Within PBEsol, ScAl3O6 (Cm) (cell parameters taken from GaAl3O6) is found to have an orientationally averaged effective hole mass (harmonic average) of 0.809 m₀.